scalar-relativistic LDA gives an isolated Pd⁰–Cd⁰ atom pair (lowest electronic state found, head-on collision, vs. center-of-mass energy) (remark: not checked against measurements) a distance of closest approach (at 1 eV) of 1.965 Å, a distance of closest approach (at 3 eV) of 1.867 Å, a distance of closest approach (at 10 eV) of 1.687 Å, a distance of closest approach (at 30 eV) of 1.472 Å, a distance of closest approach (at 100 eV) of 1.202 Å and a distance of closest approach (at 300 eV) of 0.947 Å.

scalar-relativistic Hartree-Fock gives an isolated I⁰–Ir⁰ atom pair (lowest electronic state found, head-on collision, vs. center-of-mass energy) (remark: not checked against measurements) a distance of closest approach (at 300 eV) of 1.024 Å, a distance of closest approach (at 1000 eV) of 0.766 Å and a distance of closest approach (at 3000 eV) of 0.564 Å.

scalar-relativistic Hartree-Fock predicts that an isolated Sc⁰–Hg⁰ atom pair (lowest electronic state found, head-on collision, vs. center-of-mass energy) (remark: not checked against measurements) has a distance of closest approach (at 1000 eV) of 0.643 Å and a distance of closest approach (at 3000 eV) of 0.4552 Å.

scalar-relativistic MP2 gives an isolated Se⁰–Cd⁰ atom pair (lowest electronic state found, head-on collision, vs. center-of-mass energy) (remark: not checked against measurements) a distance of closest approach (at 1 eV) of 1.925 Å, a distance of closest approach (at 3 eV) of 1.812 Å, a distance of closest approach (at 10 eV) of 1.614 Å, a distance of closest approach (at 30 eV) of 1.387 Å, a distance of closest approach (at 100 eV) of 1.124 Å and a distance of closest approach (at 300 eV) of 0.898 Å.

scalar-relativistic ωB97M-V gives an isolated Be⁰–Xe⁰ atom pair (lowest electronic state found, head-on collision, vs. center-of-mass energy) (remark: not checked against measurements) a distance of closest approach (at 1000 eV) of 0.3821 Å and a distance of closest approach (at 3000 eV) of 0.2368 Å.

scalar-relativistic Hartree-Fock predicts that an isolated Li⁰–Sr⁰ atom pair (lowest electronic state found, head-on collision, vs. center-of-mass energy) (remark: not checked against measurements) has a distance of closest approach (at 1000 eV) of 0.3031 Å and a distance of closest approach (at 3000 eV) of 0.1745 Å.

scalar-relativistic MP2 gives an isolated S⁰–Nb⁰ atom pair (lowest electronic state found, head-on collision, vs. center-of-mass energy) (remark: not checked against measurements) a distance of closest approach (at 1 eV) of 1.627 Å, a distance of closest approach (at 3 eV) of 1.579 Å, a distance of closest approach (at 10 eV) of 1.464 Å, a distance of closest approach (at 30 eV) of 1.281 Å, a distance of closest approach (at 100 eV) of 1.026 Å and a distance of closest approach (at 300 eV) of 0.784 Å.

scalar-relativistic CCSD(T) gives an isolated Mn⁰–Pb⁰ atom pair (lowest electronic state found, head-on collision, vs. center-of-mass energy) (remark: not checked against measurements) a distance of closest approach (at 300 eV) of 0.898 Å.

scalar-relativistic Hartree-Fock predicts that an isolated O⁰–Tl⁰ atom pair (lowest electronic state found, head-on collision, vs. center-of-mass energy) (remark: not checked against measurements; lacks spin-orbit coupling, which matters here) has a distance of closest approach (at 1 eV) of 1.670 Å, a distance of closest approach (at 3 eV) of 1.589 Å, a distance of closest approach (at 10 eV) of 1.402 Å, a distance of closest approach (at 30 eV) of 1.198 Å, a distance of closest approach (at 100 eV) of 0.945 Å and a distance of closest approach (at 300 eV) of 0.718 Å.

scalar-relativistic MP2 gives an isolated pair of neutral Kr and La atoms (lowest electronic state found, head-on collision, by centre-of-mass energy) (remark: not checked against measurements) a distance of closest approach (at 3000 eV) of 0.4914 Å.

scalar-relativistic PBE0 predicts that an isolated Ga⁰–W⁰ atom pair (lowest electronic state found, head-on collision, vs. center-of-mass energy) (remark: not checked against measurements; lacks spin-orbit coupling, which matters here) has a distance of closest approach (at 1 eV) of 1.970 Å, a distance of closest approach (at 3 eV) of 1.852 Å, a distance of closest approach (at 10 eV) of 1.632 Å, a distance of closest approach (at 30 eV) of 1.388 Å and a distance of closest approach (at 100 eV) of 1.117 Å.

scalar-relativistic Hartree-Fock gives an isolated Ge⁰–Ir⁰ atom pair (lowest electronic state found, head-on collision, vs. center-of-mass energy) (remark: not checked against measurements; lacks spin-orbit coupling, which matters here) a distance of closest approach (at 1 eV) of 1.877 Å, a distance of closest approach (at 3 eV) of 1.793 Å, a distance of closest approach (at 10 eV) of 1.613 Å, a distance of closest approach (at 30 eV) of 1.398 Å, a distance of closest approach (at 100 eV) of 1.143 Å and a distance of closest approach (at 300 eV) of 0.904 Å.